calcium niobium fluoride CaNbF<sub>7</sub> in P2<sub>1</sub>/m, monoclinic, 300 K by DFT-r2SCAN → phonon thermal conductivity (κ<sub>ph</sub>) 1.2 W/mK, κ<sub>L</sub> (isotopically pure) 1.2 W/mK, lattice thermal conductivity κ<sub>L</sub> for 100 nm grains 1.2 W/mK, thermal diffusivity due to phonons 0.43 mm²/s, volumetric specific heat at constant volume 2.82 MJ/(m³ K), heat-capacity-weighted anharmonic phonon linewidth as a percentage of frequency 6.8
Ag5MgSbO6 in P-31c, at 300 K by DFT-r2SCAN → phonon thermal conductivity along the a axis 1.9 W/mK, κ<sub>L</sub> along b 1.9 W/mK, c-axis lattice thermal conductivity 3.1 W/mK